Simulation summary

Calculations on a two-dimensional (2D) nanosheet of ZrAsBr (180°-twisted bilayer, As-on-As stacking) with PET-OMat-S+D3(BJ) (machine-learned potential) yield a bilayer binding energy of 0.333 J/m^2.
Calculations on Al3Ga3P4As2 [Cm] (1 + 1 superlattice) with GFN1-xTB (tight binding) yield an isotropic aggregate V_S of 3.134 km s⁻¹ and a θ_D from elastic constants of 369.6 K.